Calculated properties

CdIn4As4Se [R3m] was studied in r2SCAN+rVV10, where its first-order pressure coefficient of the electronic gap equals 74.6 meV/GPa, its computed slope of Eg versus the natural logarithm of volume equals -4.37 eV, its computed derivative of the smallest direct gap with respect to ln V equals -4.37 eV and its bulk modulus (K) equals 58.5 GPa.
Within r²SCAN, CuAlTeSe [I2₁2₁2₁, orthorhombic] is found to have a first-order pressure coefficient of the electronic gap of 30.7 meV/GPa, a computed slope of Eg versus the natural logarithm of volume of -1.91 eV, a computed derivative of the smallest direct gap with respect to ln V of -1.91 eV and a bulk modulus (K) of 62.1 GPa.
CsMnP [P4/nmm] was studied in r2SCAN+rVV10, where its first-order pressure coefficient of the electronic gap equals -130 meV/GPa, its computed slope of Eg versus the natural logarithm of volume equals 3.00 eV, its computed derivative of the smallest direct gap with respect to ln V equals 3.00 eV, its slope of ln(magnetic moment) vs. ln(volume) equals 0.15 and its bulk modulus (K) equals 23.0 GPa.
Mg₂TeO₅ [C2/c, monoclinic] was studied in r²SCAN, where its first-order pressure coefficient of the electronic gap equals 45.4 meV/GPa, its computed slope of Eg versus the natural logarithm of volume equals -6.30 eV, its computed derivative of the smallest direct gap with respect to ln V equals -7.23 eV and its bulk modulus (K) equals 139 GPa.
indium oxychloride [Pmmn, orthorhombic] was studied in r2SCAN+rVV10, where its first-order pressure coefficient of the electronic gap equals 10.8 meV/GPa, its computed slope of Eg versus the natural logarithm of volume equals -0.27 eV, its computed derivative of the smallest direct gap with respect to ln V equals -0.55 eV and its bulk modulus (K) equals 25.4 GPa.
As measured, KNa3Al4Si4O16 (P63) has a bulk modulus of 48.9 GPa (nepheline, 298 K, adiabatic). KNa₃Al₄Si₄O₁₆ [P6₃, hexagonal] was studied in r²SCAN, where its first-order pressure coefficient of the electronic gap equals 92.6 meV/GPa, its computed slope of Eg versus the natural logarithm of volume equals -4.66 eV, its computed derivative of the smallest direct gap with respect to ln V equals -5.05 eV and its bulk modulus (K) equals 50.3 GPa.
La₂ZnNiO₆ [R3̄, rhombohedral] was studied in r2SCAN+U, where its first-order pressure coefficient of the electronic gap equals 3.3 meV/GPa, its computed slope of Eg versus the natural logarithm of volume equals -0.57 eV, its computed derivative of the smallest direct gap with respect to ln V equals -2.22 eV and its bulk modulus (K) equals 175 GPa.
As measured, GaS (P63/mmc) has a bulk modulus of 37 GPa. gallium(II) sulfide [R3̄m, rhombohedral] was studied in r2SCAN+rVV10, where its first-order pressure coefficient of the electronic gap equals -173 meV/GPa, its computed slope of Eg versus the natural logarithm of volume equals 5.17 eV, its computed derivative of the smallest direct gap with respect to ln V equals 0.49 eV and its bulk modulus (K) equals 29.8 GPa.
Within r2SCAN+U, AgCoScF6 [P-31c] is found to have a first-order pressure coefficient of the electronic gap of -47.9 meV/GPa, a computed slope of Eg versus the natural logarithm of volume of 2.05 eV, a computed derivative of the smallest direct gap with respect to ln V of 2.05 eV, a slope of ln(magnetic moment) vs. ln(volume) of 0.00 and a bulk modulus (K) of 42.8 GPa.
K2RuO4 [Pnma] was studied in r²SCAN, where its first-order pressure coefficient of the electronic gap equals -11.5 meV/GPa, its computed slope of Eg versus the natural logarithm of volume equals 0.28 eV, its computed derivative of the smallest direct gap with respect to ln V equals 0.22 eV, its slope of ln(magnetic moment) vs. ln(volume) equals 0.05 and its bulk modulus (K) equals 24.5 GPa.
Within r2SCAN+U, Rb₂CrF₅ [Pnma, orthorhombic] is found to have a first-order pressure coefficient of the electronic gap of 18.5 meV/GPa, a computed slope of Eg versus the natural logarithm of volume of -0.70 eV, a computed derivative of the smallest direct gap with respect to ln V of -0.70 eV, a slope of ln(magnetic moment) vs. ln(volume) of 0.03 and a bulk modulus (K) of 38.0 GPa.
Cu3GaAl2Se6 [C2] was studied in r²SCAN, where its first-order pressure coefficient of the electronic gap equals 69.9 meV/GPa, its computed slope of Eg versus the natural logarithm of volume equals -4.99 eV, its computed derivative of the smallest direct gap with respect to ln V equals -4.99 eV and its bulk modulus (K) equals 71.3 GPa.
Within r²SCAN, YAs₃O₉ [Cc, monoclinic] is found to have a first-order pressure coefficient of the electronic gap of 5.5 meV/GPa, a computed slope of Eg versus the natural logarithm of volume of -0.16 eV, a computed derivative of the smallest direct gap with respect to ln V of -0.26 eV and a bulk modulus (K) of 28.5 GPa.
Within r2SCAN+rVV10, AlV₄Te₈ [F4̄3m, cubic] is found to have a first-order pressure coefficient of the electronic gap of -69.7 meV/GPa, a computed slope of Eg versus the natural logarithm of volume of 3.53 eV, a computed derivative of the smallest direct gap with respect to ln V of 3.54 eV, a slope of ln(magnetic moment) vs. ln(volume) of 0.49 and a bulk modulus (K) of 50.7 GPa.
half-Heusler lithium zinc arsenide was studied in r²SCAN, where its first-order pressure coefficient of the electronic gap equals 86.9 meV/GPa, its computed slope of Eg versus the natural logarithm of volume equals -5.31 eV, its computed derivative of the smallest direct gap with respect to ln V equals -5.31 eV and its bulk modulus (K) equals 61.1 GPa.
Within r2SCAN+rVV10, BaSrAuN [Cmcm, orthorhombic] is found to have a first-order pressure coefficient of the electronic gap of -9.1 meV/GPa, a computed slope of Eg versus the natural logarithm of volume of 0.44 eV, a computed derivative of the smallest direct gap with respect to ln V of 0.51 eV and a bulk modulus (K) of 48.7 GPa.
Within r2SCAN+rVV10, C₁₀H₈N₆ [P2₁, monoclinic] is found to have a first-order pressure coefficient of the electronic gap of -117 meV/GPa, a computed slope of Eg versus the natural logarithm of volume of 1.78 eV, a computed derivative of the smallest direct gap with respect to ln V of 1.14 eV and a bulk modulus (K) of 15.2 GPa.
CaMn(PO₄)₂ [P3̄, trigonal] was studied in r2SCAN+U, where its first-order pressure coefficient of the electronic gap equals 31.1 meV/GPa, its computed slope of Eg versus the natural logarithm of volume equals -2.19 eV, its computed derivative of the smallest direct gap with respect to ln V equals -2.67 eV, its slope of ln(magnetic moment) vs. ln(volume) equals 0.22 and its bulk modulus (K) equals 70.4 GPa.
Within r²SCAN, Sr₂Pb₂EuCu₃O₈ [P4/mmm, tetragonal] is found to have a first-order pressure coefficient of the electronic gap of -3.9 meV/GPa, a computed slope of Eg versus the natural logarithm of volume of 0.43 eV, a slope of ln(magnetic moment) vs. ln(volume) of 0.12 and a bulk modulus (K) of 111 GPa.
SrAgInF₆ [P4₂nm, tetragonal] was studied in r²SCAN, where its first-order pressure coefficient of the electronic gap equals -54.8 meV/GPa, its computed slope of Eg versus the natural logarithm of volume equals 3.30 eV, its computed derivative of the smallest direct gap with respect to ln V equals 3.17 eV and its bulk modulus (K) equals 60.3 GPa.
Sr₃Ca₅Mn₅Ti₃O₂₄ [P1, triclinic] was studied in r2SCAN+U, where its first-order pressure coefficient of the electronic gap equals 23.5 meV/GPa, its computed slope of Eg versus the natural logarithm of volume equals -4.41 eV, its computed derivative of the smallest direct gap with respect to ln V equals -4.41 eV, its slope of ln(magnetic moment) vs. ln(volume) equals 0.54 and its bulk modulus (K) equals 188 GPa.
rubidium magnesium phosphate [Pnma, orthorhombic] was studied in r²SCAN, where its first-order pressure coefficient of the electronic gap equals 112 meV/GPa, its computed slope of Eg versus the natural logarithm of volume equals -4.00 eV, its computed derivative of the smallest direct gap with respect to ln V equals -4.00 eV and its bulk modulus (K) equals 35.8 GPa.
Within r2SCAN+rVV10, TlHoTe₂ [R3̄m, rhombohedral] (remark: 4f levels left out) is found to have a first-order pressure coefficient of the electronic gap of -147 meV/GPa, a computed slope of Eg versus the natural logarithm of volume of 5.42 eV, a computed derivative of the smallest direct gap with respect to ln V of 3.85 eV and a bulk modulus (K) of 36.9 GPa.
BiFeCr₂O₈ [C2/m, monoclinic] was studied in r2SCAN+U, where its first-order pressure coefficient of the electronic gap equals 4.2 meV/GPa, its computed slope of Eg versus the natural logarithm of volume equals -0.78 eV, its computed derivative of the smallest direct gap with respect to ln V equals -0.51 eV, its slope of ln(magnetic moment) vs. ln(volume) equals 0.86 and its bulk modulus (K) equals 185 GPa.
K₅Na(S₂O₆)₂Cl₂ [P4/mnc, tetragonal] was studied in r²SCAN, where its first-order pressure coefficient of the electronic gap equals 101 meV/GPa, its computed slope of Eg versus the natural logarithm of volume equals -2.32 eV, its computed derivative of the smallest direct gap with respect to ln V equals -2.41 eV and its bulk modulus (K) equals 22.9 GPa.
Within r2SCAN+rVV10, CsAgPSe₃ [P2₁/c, monoclinic] is found to have a first-order pressure coefficient of the electronic gap of -19.4 meV/GPa, a computed slope of Eg versus the natural logarithm of volume of 0.37 eV, a computed derivative of the smallest direct gap with respect to ln V of -0.13 eV and a bulk modulus (K) of 19.1 GPa.
Within r²SCAN, metamunirite (sodium trioxovanadate(V)) is found to have a first-order pressure coefficient of the electronic gap of 43.3 meV/GPa, a computed slope of Eg versus the natural logarithm of volume of -1.19 eV, a computed derivative of the smallest direct gap with respect to ln V of -1.10 eV and a bulk modulus (K) of 27.6 GPa.
Within r²SCAN, BaPtV2O8 [P-3] is found to have a first-order pressure coefficient of the electronic gap of 10.7 meV/GPa, a computed slope of Eg versus the natural logarithm of volume of -0.44 eV, a computed derivative of the smallest direct gap with respect to ln V of -0.28 eV and a bulk modulus (K) of 41.1 GPa.
Ruddlesden-Popper Ba2ZrO4 [I4/mmm] was studied in r²SCAN, where its first-order pressure coefficient of the electronic gap equals 6.1 meV/GPa, its computed slope of Eg versus the natural logarithm of volume equals -0.71 eV, its computed derivative of the smallest direct gap with respect to ln V equals -0.86 eV and its bulk modulus (K) equals 116 GPa.
Within r2SCAN+U, CaCoO3 [P-1] is found to have a first-order pressure coefficient of the electronic gap of -12.4 meV/GPa, a computed slope of Eg versus the natural logarithm of volume of 0.81 eV, a computed derivative of the smallest direct gap with respect to ln V of 0.31 eV, a slope of ln(magnetic moment) vs. ln(volume) of 0.41 and a bulk modulus (K) of 65.5 GPa.
Within r2SCAN+rVV10, C₄H₆CdN₈S₂ [P2₁/c, monoclinic] is found to have a first-order pressure coefficient of the electronic gap of 12.0 meV/GPa, a computed slope of Eg versus the natural logarithm of volume of -0.29 eV and a bulk modulus (K) of 24.3 GPa.
BiGaSeO6 [P-31c] was studied in r²SCAN, where its first-order pressure coefficient of the electronic gap equals 12.2 meV/GPa, its computed slope of Eg versus the natural logarithm of volume equals -1.89 eV, its computed derivative of the smallest direct gap with respect to ln V equals -0.54 eV and its bulk modulus (K) equals 155 GPa.